formula, space group, system, theory, density of states within about 0.2 eV of the Fermi level [states/eV per atom]
hexagonal LiC6(10-10), P6/mmm, 11.2 Å film, DFT (PBE), 0.282